Computed values

We ran r2SCAN meta-GGA on an O vacancy with added NH near the interface of amorphous Al2O3 on amorphous In3GaZn2O8 (0.4 Å into the amorphous In3GaZn2O8 from interface 1) (remark: one site in one model; one charge is only metastable; the glass itself may hold the carrier; the passivant doesn't stay bonded at the defect; includes a wider rearrangement of the stack; its depth differs with its charge; the same calculation in HSE06 missed its lab check) and found that its +4/+3 trap level above the valence band edge of amorphous In₃GaZn₂O₈ is -0.07 eV.
We ran TASK on O interstitial near the amorphous HfO₂/amorphous In₃GaZn₂O₈ interface (defect bonded to 2 In and 2 Zn at q = +2 and to 3 In and 1 Zn at q = -2, located in amorphous In₃GaZn₂O₈ 4.3 Å from interface 2) (remark: one site in one model; a metastable level in HSE06; the glass itself may hold the carrier; the defect moves or rebonds away from this site; the same calculation in HSE06 missed its lab check) and found that its +1/0 trap level above the valence band edge of amorphous In₃GaZn₂O₈ is 0.45 eV.